formula & system & functional & remark & result \\
\hline
amorphous In-Ga-Zn-O (In:Ga:Zn = 1:2:1) & Zn atom (neighbours O at 1.90, 1.94 and 1.99 Å; nearest metal Zn at 2.91 Å; 1.95 Å from the defect) at an O vacancy holding one H (charge 0; as H on metal; the missing O was bonded to 2 In, 1 Ga and 1 Zn; nearest metals In at 1.7 Å, Zn at 1.9 Å, Ga at 2.5 Å, In at 2.7 Å and Zn at 3.9 Å) & LAK on r2SCAN geometries & not checked against measurements; a learned potential made the glass; the isotropic part lacks core polarization; this form is never the stable one in HSE06 & zinc-67 isotropic hyperfine constant 182 MHz; zinc-67 principal hyperfine parameter A of smallest magnitude 171 MHz; ⁶⁷Zn HFC tensor principal value of intermediate magnitude 174 MHz; largest-magnitude principal value of the ⁶⁷Zn hyperfine tensor 201 MHz \\
amorphous InGaZnO4 & Zn atom (neighbours O at 1.91, 2.06, 2.06 and 2.22 Å; H at 1.61 Å; nearest metal In at 2.94 Å; 1.61 Å from the defect) at interstitial H (charge 0; as H on metal; nearest metals Zn at 1.6 Å, In at 2.0 Å, Zn at 2.5 Å, Zn at 2.7 Å and Ga at 3.0 Å) & LAK on r2SCAN geometries & a learned potential made the glass; the structure isn't a minimum in HSE06; the isotropic part lacks core polarization; this form is never the stable one in HSE06 & zinc-67 isotropic hyperfine constant -2.1 MHz; zinc-67 principal hyperfine parameter A of smallest magnitude -7.5 MHz; ⁶⁷Zn HFC tensor principal value of intermediate magnitude -17.9 MHz; largest-magnitude principal value of the ⁶⁷Zn hyperfine tensor 19.3 MHz \\
amorphous Ga-Zn oxide (Ga:Zn = 1:1) & Zn atom (neighbours O at 1.96, 2.00, 2.01 and 2.01 Å; nearest metal Ga at 2.69 Å; 2.57 Å from the defect) at an O vacancy (charge +1; the missing O was bonded to 2 Ga and 1 Zn; nearest metals Ga at 1.7 Å, Ga at 1.9 Å, Zn at 2.6 Å, Zn at 2.8 Å and Ga at 3.3 Å) & HSE06 on r2SCAN geometries & not checked against measurements; a learned potential made the glass; it may ionize in a larger cell; the isotropic part lacks core polarization; this form is never the stable one in HSE06 & zinc-67 isotropic hyperfine constant 40.8 MHz; zinc-67 principal hyperfine parameter A of smallest magnitude 37.0 MHz; ⁶⁷Zn HFC tensor principal value of intermediate magnitude 39.0 MHz; largest-magnitude principal value of the ⁶⁷Zn hyperfine tensor 46.6 MHz \\
amorphous In-Ga-Zn-O (In:Ga:Zn = 1:3:6) & Zn atom (neighbours O at 1.97, 2.00, 2.05, 2.08 and 2.15 Å; nearest metal Zn at 2.78 Å; 4.03 Å from the defect) at interstitial H (charge 0; as H on metal; nearest metals Zn at 1.7 Å, Zn at 1.7 Å, Zn at 2.6 Å, Zn at 3.3 Å and Ga at 3.4 Å) & HSE06 on r2SCAN geometries & a learned potential made the glass; the structure isn't a minimum in HSE06; the isotropic part lacks core polarization; this form is never the stable one in HSE06 & zinc-67 isotropic hyperfine constant -22.4 MHz; zinc-67 principal hyperfine parameter A of smallest magnitude -20.6 MHz; ⁶⁷Zn HFC tensor principal value of intermediate magnitude -21.4 MHz; largest-magnitude principal value of the ⁶⁷Zn hyperfine tensor -25.2 MHz \\
amorphous In-Ga-Zn-O (In:Ga:Zn = 5:1:6) & Zn atom (neighbours O at 1.95, 1.98 and 2.08 Å; nearest metal Zn at 2.77 Å; 1.77 Å from the defect) with the most spin in its sphere at an O vacancy (charge +1; the missing O was bonded to 1 In, 1 Ga and 2 Zn; nearest metals Zn at 1.8 Å, Zn at 1.8 Å, In at 2.6 Å, Ga at 2.9 Å and Zn at 3.5 Å) & LAK on r2SCAN geometries & not checked against measurements; a learned potential made the glass; it may ionize in a larger cell; the isotropic part lacks core polarization; this form is never the stable one in HSE06 & zinc-67 isotropic hyperfine constant 259 MHz; zinc-67 principal hyperfine parameter A of smallest magnitude 248 MHz; ⁶⁷Zn HFC tensor principal value of intermediate magnitude 251 MHz; largest-magnitude principal value of the ⁶⁷Zn hyperfine tensor 278 MHz \\
amorphous In-Ga-Zn oxide (In:Ga:Zn = 1:3:2) & Zn atom (neighbours O at 1.89, 1.90, 2.12 and 2.19 Å; nearest metal Ga at 2.87 Å; 3.87 Å from the defect) at an O vacancy (charge +1; the missing O was bonded to 2 Ga and 1 Zn; nearest metals Ga at 1.9 Å, Ga at 1.9 Å, Zn at 2.8 Å, Ga at 3.2 Å and Ga at 3.3 Å) & HSE06 on r2SCAN geometries & not checked against measurements; a learned potential made the glass; the isotropic part lacks core polarization; this form is never the stable one in HSE06 & zinc-67 isotropic hyperfine constant -4.4 MHz; zinc-67 principal hyperfine parameter A of smallest magnitude -4.2 MHz; ⁶⁷Zn HFC tensor principal value of intermediate magnitude -4.4 MHz; largest-magnitude principal value of the ⁶⁷Zn hyperfine tensor -4.6 MHz \\
amorphous In-Ga-Zn-O (In:Ga:Zn = 1:1:4) & Zn atom (neighbours O at 1.91, 1.98 and 2.01 Å; nearest metal Zn at 2.84 Å; 1.88 Å from the defect) at an O vacancy (charge +1; the missing O was bonded to 1 Ga and 2 Zn; nearest metals Ga at 1.7 Å, Zn at 1.9 Å, Zn at 2.8 Å, Ga at 3.3 Å and Zn at 3.4 Å) & LAK on r2SCAN geometries & not checked against measurements; a learned potential made the glass; the isotropic part lacks core polarization; this form is never the stable one in HSE06 & zinc-67 isotropic hyperfine constant 145 MHz; zinc-67 principal hyperfine parameter A of smallest magnitude 135 MHz; ⁶⁷Zn HFC tensor principal value of intermediate magnitude 137 MHz; largest-magnitude principal value of the ⁶⁷Zn hyperfine tensor 163 MHz \\
a-InZnO (In:Zn = 1:3) & Zn atom (neighbours O at 1.93, 1.94, 2.00 and 2.04 Å; nearest metal Zn at 2.99 Å; 4.14 Å from the defect) at an O vacancy holding two H (charge +1; as two H on metals; the missing O was bonded to 4 Zn; nearest metals Zn at 1.7 Å, Zn at 2.0 Å, Zn at 2.5 Å, Zn at 3.2 Å and Zn at 3.5 Å) & r2SCAN & a learned potential made the glass; the structure isn't a minimum in HSE06; the isotropic part lacks core polarization; this form is never the stable one in HSE06 & zinc-67 isotropic hyperfine constant -12.3 MHz; zinc-67 principal hyperfine parameter A of smallest magnitude -9.3 MHz; ⁶⁷Zn HFC tensor principal value of intermediate magnitude -12.0 MHz; largest-magnitude principal value of the ⁶⁷Zn hyperfine tensor -15.6 MHz \\
a-InZnO (In:Zn = 1:5) & Zn atom (neighbours O at 1.88, 1.93 and 1.95 Å; H at 1.74 Å; nearest metal Zn at 2.92 Å; 1.74 Å from the defect) at interstitial H (charge 0; as H on metal; nearest metals Zn at 1.7 Å, Zn at 1.7 Å, Zn at 2.4 Å, Zn at 2.5 Å and Zn at 2.9 Å) & r2SCAN & a learned potential made the glass; the structure isn't a minimum in HSE06; the isotropic part lacks core polarization; this form is never the stable one in HSE06 & zinc-67 isotropic hyperfine constant -36.1 MHz; zinc-67 principal hyperfine parameter A of smallest magnitude -20.1 MHz; ⁶⁷Zn HFC tensor principal value of intermediate magnitude -40.7 MHz; largest-magnitude principal value of the ⁶⁷Zn hyperfine tensor -47.6 MHz \\
amorphous In-Ga-Zn-O (In:Ga:Zn = 5:1:3) & Zn atom (neighbours O at 2.02, 2.03, 2.10, 2.16 and 2.42 Å; H at 1.74 Å; nearest metal Zn at 2.98 Å; 1.74 Å from the defect) at interstitial H (charge 0; as H on metal; nearest metals Zn at 1.7 Å, In at 2.7 Å, In at 2.9 Å, Zn at 2.9 Å and In at 3.5 Å) & r2SCAN & a learned potential made the glass; the structure isn't a minimum in HSE06; the isotropic part lacks core polarization; this form is never the stable one in HSE06 & zinc-67 isotropic hyperfine constant -10.4 MHz; zinc-67 principal hyperfine parameter A of smallest magnitude 9.1 MHz; ⁶⁷Zn HFC tensor principal value of intermediate magnitude -13.2 MHz; largest-magnitude principal value of the ⁶⁷Zn hyperfine tensor -27.2 MHz \\
a-GaZnO (Ga:Zn = 1:5) & Zn atom (neighbours O at 1.92, 2.04, 2.05 and 2.07 Å; nearest metal Zn at 2.84 Å; 3.98 Å from the defect) at an O vacancy (charge +1; the missing O was bonded to 1 Ga and 2 Zn; nearest metals Zn at 1.7 Å, Zn at 1.8 Å, Ga at 2.5 Å, Zn at 2.7 Å and Zn at 2.8 Å) & LAK on r2SCAN geometries & not checked against measurements; a learned potential made the glass; the isotropic part lacks core polarization; this form is never the stable one in HSE06 & zinc-67 isotropic hyperfine constant 8.1 MHz; zinc-67 principal hyperfine parameter A of smallest magnitude 7.7 MHz; ⁶⁷Zn HFC tensor principal value of intermediate magnitude 8.1 MHz; largest-magnitude principal value of the ⁶⁷Zn hyperfine tensor 8.5 MHz \\
a-InZnO (In:Zn = 1:1) & Zn atom (neighbours O at 1.92, 1.98, 1.98 and 2.02 Å; nearest metal Zn at 3.06 Å; 4.19 Å from the defect) at interstitial H (charge 0; as H on metal; nearest metals Zn at 1.7 Å, In at 2.1 Å, In at 2.4 Å, In at 3.0 Å and In at 3.3 Å) & LAK on r2SCAN geometries & a learned potential made the glass; the structure isn't a minimum in HSE06; the isotropic part lacks core polarization; this form is never the stable one in HSE06 & zinc-67 isotropic hyperfine constant -10.5 MHz; zinc-67 principal hyperfine parameter A of smallest magnitude -8.0 MHz; ⁶⁷Zn HFC tensor principal value of intermediate magnitude -9.8 MHz; largest-magnitude principal value of the ⁶⁷Zn hyperfine tensor -13.9 MHz \\
amorphous In-Ga-Zn oxide (In:Ga:Zn = 1:1:2) & Zn atom (neighbours O at 1.88, 1.93 and 2.26 Å; H at 1.67 and 1.69 Å; nearest metal Ga at 2.78 Å; 1.67 Å from the defect) at an O vacancy holding two H (charge +1; as two H on metals; the missing O was bonded to 1 In and 3 Zn; nearest metals Zn at 1.8 Å, Zn at 2.1 Å, In at 2.1 Å, Zn at 2.6 Å and Zn at 3.5 Å) & r2SCAN & a learned potential made the glass; the isotropic part lacks core polarization; this form is never the stable one in HSE06 & zinc-67 isotropic hyperfine constant -59.0 MHz; zinc-67 principal hyperfine parameter A of smallest magnitude -46.2 MHz; ⁶⁷Zn HFC tensor principal value of intermediate magnitude -52.6 MHz; largest-magnitude principal value of the ⁶⁷Zn hyperfine tensor -78.2 MHz \\
amorphous In-Ga-Zn oxide (In:Ga:Zn = 3:1:2) & Zn atom (neighbours O at 1.95, 1.96, 1.98 and 2.14 Å; H at 1.73 Å; nearest metal Ga at 2.88 Å; 1.73 Å from the defect) at interstitial H (charge 0; as H on metal; nearest metals Zn at 1.7 Å, In at 2.6 Å, In at 2.7 Å, Zn at 3.0 Å and Ga at 3.0 Å) & r2SCAN & a learned potential made the glass; the structure isn't a minimum in HSE06; the isotropic part lacks core polarization; this form is never the stable one in HSE06 & zinc-67 isotropic hyperfine constant -46.0 MHz; zinc-67 principal hyperfine parameter A of smallest magnitude -21.4 MHz; ⁶⁷Zn HFC tensor principal value of intermediate magnitude -53.5 MHz; largest-magnitude principal value of the ⁶⁷Zn hyperfine tensor -63.1 MHz \\
amorphous In-Ga-Zn-O (In:Ga:Zn = 2:3:1) & Zn atom (neighbours O at 1.87, 1.93 and 1.99 Å; nearest metal Ga at 3.06 Å; 2.1 Å from the defect) at an O vacancy holding one H (charge 0; as H on metal; the missing O was bonded to 2 Ga and 1 Zn; nearest metals Zn at 2.1 Å, In at 2.1 Å, In at 2.5 Å, Ga at 3.2 Å and Ga at 3.6 Å) & LAK on r2SCAN geometries & not checked against measurements; a learned potential made the glass; the isotropic part lacks core polarization; this form is never the stable one in HSE06 & zinc-67 isotropic hyperfine constant 14.1 MHz; zinc-67 principal hyperfine parameter A of smallest magnitude 8.3 MHz; ⁶⁷Zn HFC tensor principal value of intermediate magnitude 12.1 MHz; largest-magnitude principal value of the ⁶⁷Zn hyperfine tensor 21.9 MHz \\
a-GaZnO (Ga:Zn = 1:2) & Zn atom (neighbours O at 1.92, 1.94, 2.03 and 2.14 Å; H at 1.83 Å; nearest metal Zn at 2.79 Å; 1.83 Å from the defect) at interstitial H (charge 0; as H on metal; nearest metals Zn at 1.7 Å, Zn at 1.8 Å, Zn at 1.9 Å, Zn at 2.8 Å and Zn at 3.5 Å) & r2SCAN & a learned potential made the glass; the structure isn't a minimum in HSE06; the isotropic part lacks core polarization; this form is never the stable one in HSE06 & zinc-67 isotropic hyperfine constant -7.7 MHz; zinc-67 principal hyperfine parameter A of smallest magnitude 0.8 MHz; ⁶⁷Zn HFC tensor principal value of intermediate magnitude -8.7 MHz; largest-magnitude principal value of the ⁶⁷Zn hyperfine tensor -15.3 MHz \\
a-InZnO (In:Zn = 1:2) & Zn atom (neighbours O at 1.90, 1.92 and 1.95 Å; H at 1.78 Å; nearest metal Zn at 2.76 Å; 1.78 Å from the defect) at interstitial H (charge 0; as H on metal; nearest metals Zn at 1.7 Å, Zn at 1.8 Å, In at 2.8 Å, Zn at 2.9 Å and Zn at 3.3 Å) & r2SCAN & a learned potential made the glass; the structure isn't a minimum in HSE06; the isotropic part lacks core polarization; this form is never the stable one in HSE06 & zinc-67 isotropic hyperfine constant -29.4 MHz; zinc-67 principal hyperfine parameter A of smallest magnitude -18.0 MHz; ⁶⁷Zn HFC tensor principal value of intermediate magnitude -29.4 MHz; largest-magnitude principal value of the ⁶⁷Zn hyperfine tensor -40.7 MHz \\
a-GaZnO (Ga:Zn = 2:1) & Zn atom (neighbours O at 1.98, 1.99, 2.12, 2.12 and 2.27 Å; nearest metal Zn at 2.85 Å; 2.8 Å from the defect) at interstitial H (charge 0; as H on metal; nearest metals Zn at 1.7 Å, Ga at 1.9 Å, Ga at 2.6 Å, Zn at 2.8 Å and Ga at 3.4 Å) & LAK on r2SCAN geometries & a learned potential made the glass; the structure isn't a minimum in HSE06; the isotropic part lacks core polarization; this form is never the stable one in HSE06 & zinc-67 isotropic hyperfine constant -6.2 MHz; zinc-67 principal hyperfine parameter A of smallest magnitude -6.0 MHz; ⁶⁷Zn HFC tensor principal value of intermediate magnitude -6.2 MHz; largest-magnitude principal value of the ⁶⁷Zn hyperfine tensor -6.5 MHz \\
amorphous In-Ga-Zn-O (In:Ga:Zn = 2:1:2) & Zn atom (neighbours O at 1.97, 1.98, 1.99 and 2.09 Å; nearest metal Zn at 2.89 Å; 4.09 Å from the defect) at interstitial H (charge 0; as H on metal; nearest metals Zn at 1.7 Å, Ga at 3.0 Å, Zn at 3.4 Å, In at 3.4 Å and In at 3.5 Å) & LAK on r2SCAN geometries & a learned potential made the glass; the structure isn't a minimum in HSE06; the isotropic part lacks core polarization; this form is never the stable one in HSE06 & zinc-67 isotropic hyperfine constant -2.7 MHz; zinc-67 principal hyperfine parameter A of smallest magnitude -1.6 MHz; ⁶⁷Zn HFC tensor principal value of intermediate magnitude -2.7 MHz; largest-magnitude principal value of the ⁶⁷Zn hyperfine tensor -3.8 MHz \\
amorphous In-Ga-Zn-O (In:Ga:Zn = 4:1:1) & metal with the most spin at interstitial H (charge 0; with a neutral H atom or a hole on O) & LAK on r2SCAN geometries & a learned potential made the glass; the isotropic part lacks core polarization; such forms are almost never the stable ones; most sites ionize in HSE06 & isotropic ⁶⁷Zn hyperfine coupling (mean over 4 sites where that is Zn) -40.0 MHz; isotropic ⁶⁷Zn hyperfine coupling (lowest of 4 sites where that is Zn) -80.0 MHz; isotropic ⁶⁷Zn hyperfine coupling (highest of 4 sites where that is Zn) 22.0 MHz; scatter (1σ) of the isotropic ⁶⁷Zn hyperfine coupling (over 4 sites where that is Zn) 44 MHz \\